First-principles data

Crystal; Symmetry; Theory; Remark; Result; lab value
TaMo4 intermetallic; R-3m; WC; doubtful: it includes the strain energy of another functional's geometry; E_form -0.1 eV/atom; -
CaYPd4Ga2 intermetallic; P-6m2; PBEsol; -; "lowest Γ-point phonon frequency excluding acoustic modes (imaginary reported as negative) 62.60 cm^-1; basal-plane ρ_e-ph at 300 K 12.49 uOhm cm; phonon resistivity ρ_ph parallel to c at T = 300 K 25.80 uOhm cm; λ_ep 0.341; 300 K electron mean free path 8.411 nm"; -
Cs5F4Br; C2/m; AM05; doubtful; directionally averaged hole effective mass (harmonic mean) 2.946 m₀; -
SrCdSn2P4 (strontium cadmium tin phosphide); I-4; r²SCAN; -; atomic volume 28 Å³ per atom; -
AgIn2Ga intermetallic; Cm; PBEsol; -; "ρ_calc 8.024 g/cm^3; mean NN distance 2.801 Å; unit-cell parameter a 5.763 Å; length of lattice vector b 3.339 Å; unit-cell parameter c 8.972 Å; β (conventional cell) 102.5 deg"; -
CaAgSb (calcium silver antimonide); F-43m; r²SCAN; -; m_e* 0.39 m₀; -
HfGeO4; Pmmm; PBEsol; -; m_e* 0.28 m₀; -
Sb2O3; P-42_1c; DD-RSH-CAM+SOC; -; calculated energy gap 4.3 eV; Sb2O3 (phase not stated): band gap = 4.2 eV